We ran DFT-HSE06 on BaFeO3 [Pm-3m] (-2.25% biaxial strain in the (001) plane, other dimensions held) and found that its density of states within about 0.2 eV of the Fermi energy is 0.084 states/eV per atom, its spin polarization P close to the Fermi level is 100 %, its maximum atom-resolved spin moment is 3.647 μB, its strain-induced change in total energy is 14.94 meV atom⁻¹ and its mean in-plane stress σ$_∥$ (positive = tensile) is -9.195 GPa.
We ran PBEsol+SOC on YRh$_3$B$_2$ [P6/mmm, hexagonal] and found that its density of states within about 0.2 eV of the Fermi energy is 0.393 states/eV per atom.
When ScCuMnGe$_2$ [I-4m2, tetragonal] is calculated with DFT-HSE06, the density of states within about 0.2 eV of the Fermi energy is 0.315 states/eV per atom, the spin polarization P close to the Fermi level is -42.13 % and the maximum atom-resolved spin moment is 3.979 μB.
We ran DFT (LDA) on TiVP [P-62m, hexagonal] and found that its density of states within about 0.2 eV of the Fermi energy is 1.253 states/eV per atom.
When B2 CoGa (under 9 GPa pressure) is calculated with AM05, the density of states within about 0.2 eV of the Fermi energy is 0.673 states/eV per atom and the mean magnitude of the group velocity on the Fermi surface is 2.765 10⁵ m/s.
We ran LAK on La2Cu4Zn2GaSn [C222] and found that its density of states within about 0.2 eV of the Fermi energy is 0.560 states/eV per atom.
When Sc$_4$PdNi$_2$Cu [R-3m, rhombohedral] (sheared by +4.5% between the [0001] and [1-100] axes) is calculated with DFT-r2SCAN, the density of states within about 0.2 eV of the Fermi energy is 0.636 states/eV per atom, the strain-induced change in total energy is 5.092 meV atom⁻¹ and the τ is 2.149 GPa.
We ran BEEF-vdW on Yb$_2$ScInO [P4/mmm, tetragonal] and found that its density of states within about 0.2 eV of the Fermi energy is 0.367 states/eV per atom.
When MoNi$_2$ [Cmcm, orthorhombic] is calculated with SCAN, the density of states within about 0.2 eV of the Fermi energy is 0.516 states/eV per atom.
We ran DFT-HSE06 on MoPt$_3$ [I4/mmm, tetragonal] and found that its density of states within about 0.2 eV of the Fermi energy is 0.535 states/eV per atom and its mean magnitude of the group velocity on the Fermi surface is 5.891 10⁵ m/s.
When La$_2$NiZn [Amm2, orthorhombic] (-1.5% (001) biaxial strain) is calculated with DFT-r2SCAN, the density of states within about 0.2 eV of the Fermi energy is 0.902 states/eV per atom, the mean magnitude of the group velocity on the Fermi surface is 2.474 10⁵ m/s, the strain-induced change in total energy is 2.133 meV atom⁻¹ and the mean in-plane stress σ$_∥$ (positive = tensile) is -0.844 GPa.
We ran r2SCAN+SOC on Cu$_2$HgPbTe$_4$ [I-42m, tetragonal] and found that its density of states within about 0.2 eV of the Fermi energy is 0.216 states/eV per atom.
When Cu3Au-type HfPt$_3$ is calculated with optB88-vdW, the density of states within about 0.2 eV of the Fermi energy is 0.082 states/eV per atom.
When Mg$_4$IrCu$_3$ [P4/mmm, tetragonal] is calculated with DFT-r2SCAN, the density of states within about 0.2 eV of the Fermi energy is 0.380 states/eV per atom.
We ran r2SCAN+rVV10 on AuRh [P-6m2, hexagonal] and found that its density of states within about 0.2 eV of the Fermi energy is 1.141 states/eV per atom, its mean magnitude of the group velocity on the Fermi surface is 3.574 10⁵ m/s, its spin polarization P close to the Fermi level is -56.12 % and its maximum atom-resolved spin moment is 1.016 μB.
When CaRuNiGa$_2$ [I-4m2, tetragonal] is calculated with DFT-PBEsol, the density of states within about 0.2 eV of the Fermi energy is 0.350 states/eV per atom, the Voigt–Reuss–Hill shear modulus is 38.05 GPa, the Young's modulus (Voigt–Reuss–Hill average) is 100.7 GPa, the elastic tensor component C$_{11}$ is 137.7 GPa, the elastic tensor component C$_{12}$ is 64.57 GPa and the elastic tensor component C$_{13}$ is 77.71 GPa.
We ran LDA (VWN) on Hf2Cr3Mn [R-3m] (+1.2% uniaxial strain along [11-20]) and found that its density of states within about 0.2 eV of the Fermi energy is 0.723 states/eV per atom.
We ran DFT (LDA) on Ag2Cu [I4/mmm] and found that its density of states within about 0.2 eV of the Fermi energy is 0.269 states/eV per atom and its mean magnitude of the group velocity on the Fermi surface is 10.79 10⁵ m/s.
When Sn6O [P-31m] is calculated with DFT-HSE06, the density of states within about 0.2 eV of the Fermi energy is 0.441 states/eV per atom, the elastic tensor component C$_{11}$ is 54.17 GPa, the elastic tensor component C$_{12}$ is 55.67 GPa, the elastic tensor component C$_{13}$ is 51.65 GPa, the elastic tensor component C$_{33}$ is 69.57 GPa and the elastic tensor component C$_{44}$ is 3.45 GPa.
We ran DFT-HSE06 on TiRh$_2$Zn [Pmmm, orthorhombic] and found that its density of states within about 0.2 eV of the Fermi energy is 0.160 states/eV per atom, its mean magnitude of the group velocity on the Fermi surface is 4.000 10⁵ m/s, its Voigt–Reuss–Hill shear modulus is 94.82 GPa, its Young's modulus (Voigt–Reuss–Hill average) is 246.1 GPa, its polycrystalline Poisson's ratio ν (Hill average) is 0.298 and its longitudinal sound velocity v$_l$ (polycrystalline) is 5.878 km s⁻¹.
We ran BLYP on MnGaSi [I4/mmm, tetragonal] (+2% (001) biaxial strain) and found that its density of states within about 0.2 eV of the Fermi energy is 0.604 states/eV per atom, its strain-induced change in total energy is 7.803 meV atom⁻¹ and its mean in-plane stress σ$_∥$ (positive = tensile) is 4.336 GPa.
We ran LDA (VWN) on Y2AlSi2 [Immm] (-0.5% biaxial strain in the (001) plane) and found that its density of states within about 0.2 eV of the Fermi energy is 0.490 states/eV per atom.
We ran GAM on InTi$_2$AlSb$_4$ [R3m, rhombohedral] and found that its density of states within about 0.2 eV of the Fermi energy is 0.438 states/eV per atom, its spin polarization P close to the Fermi level is -8.26 % and its maximum atom-resolved spin moment is 0.910 μB.
We ran DFT-HSE06 on Zr$_3$CuPtNiAl$_3$ [P-6, hexagonal] (remark: doubtful: the average over energy may be far from the value at the Fermi level itself, and can even change the other way) and found that its density of states within about 0.2 eV of the Fermi energy is 0.374 states/eV per atom.
When YRhPt [Imma, orthorhombic] is calculated with r2SCAN-L, the density of states within about 0.2 eV of the Fermi energy is 0.812 states/eV per atom.
We ran PBEsol+U on Ba2IrPdO6 [Fm-3m] (on the lattice of Ba2IrNiO6) and found that its density of states within about 0.2 eV of the Fermi energy is 0.535 states/eV per atom, its spin polarization P close to the Fermi level is -35.03 % and its maximum atom-resolved spin moment is 1.402 μB.
We ran r2SCAN+D3(BJ)-ATM on V$_2$Al [Cmcm, orthorhombic] (under 6 GPa pressure) and found that its density of states within about 0.2 eV of the Fermi energy is 0.791 states/eV per atom.
We ran WC on Hf$_2$SnSb$_3$ [P-4m2, tetragonal] (+1.5% (100) biaxial strain) and found that its density of states within about 0.2 eV of the Fermi energy is 0.377 states/eV per atom.
We ran DFT-PBEsol on MAX-phase Nb$_2$GaC (+0.8% (10-10) biaxial strain) and found that its density of states within about 0.2 eV of the Fermi energy is 0.432 states/eV per atom, its strain-induced change in total energy is 2.082 meV atom⁻¹ and its mean in-plane stress σ$_∥$ (positive = tensile) is 2.863 GPa.
We ran DFT-r2SCAN on AgCu$_2$Al [Pmm2, orthorhombic] and found that its density of states within about 0.2 eV of the Fermi energy is 0.256 states/eV per atom, its mean magnitude of the group velocity on the Fermi surface is 11.11 10⁵ m/s, its ħω_p (directional average) is 8.274 eV and its direction-averaged ρλ is 8.476 10⁻¹⁶ Ω m².
We ran LDA+SOC on SrRuRhP$_2$ [I-4m2, tetragonal] and found that its density of states within about 0.2 eV of the Fermi energy is 0.357 states/eV per atom.
We ran DFT-r2SCAN on VWSe$_2$Te$_2$ [P3m1, trigonal] and found that its density of states within about 0.2 eV of the Fermi energy is 0.111 states/eV per atom, its spin polarization P close to the Fermi level is 15.14 % and its maximum atom-resolved spin moment is 1.129 μB.